First-principles data

[r2SCAN+rVV10] pristine (0001) facet of β-phase Si3N4, Zr atom (bonded to 3 N and C, and to 3 N of the surface) of intact adsorbed ZrCp(NMe2)3, adsorbed at an areal density of 0.67/nm² (remark: the surface is metastable, as it has a lower form; partly dissociated, with a bond stretched by over 18%): distance from Zr to its nearest bonded N neighbour = 2.36 Å, longest Zr-N bond distance = 2.45 Å, Zr–C bond length = 2.54 Å, smallest r(Zr–N) to a substrate atom = 2.31 Å, maximum bond length r_max(Zr–N_surf) = 2.39 Å, z − z(top heavy atom of the adsorbate-free surface) = 1.0 Å
[r2SCAN+rVV10] bare, unpassivated (100) TiN, Zr atom (in C9H24N3Zr; bonded to 3 N, and to N of the surface) of the adsorbed product of the step Zr(NEtMe)4 → Zr(NEtMe)3* + NEtMe*, adsorbed at an areal density of 0.86/nm² (remark: the product may have lower forms): distance from Zr to its nearest bonded N neighbour = 2.06 Å, longest Zr-N bond distance = 2.16 Å, adsorbate–surface Zr–N bond length = 2.12 Å, z − z(top heavy atom of the adsorbate-free surface) = 2.2 Å